[DFT-HSE06] hafnium(IV) oxide (Pca2₁), pair made of fluorine at the oxygen position and aluminum at the hafnium position, charge -1, spin 1/2, on the O site with 3 Hf at a mean 2.10 Å, about C1 symmetry, nucleus: F with 1 Al at 1.94 Å and 2 Hf at 2.40 to 2.47 Å, part of the defect, 2.47 Å from the atom with the most spin (remark: this charge is never the stable one; the electron may be partly the host's own; in a test radical the isotropic part was over 25% off the all-electron value): principal ¹⁹F hyperfine value (smallest in size) = 221 MHz, principal ¹⁹F hyperfine value (middle in size) = 221 MHz, principal ¹⁹F hyperfine value (largest in size) = 304 MHz, core-polarization part of the isotropic ¹⁹F hyperfine coupling = -13.5 MHz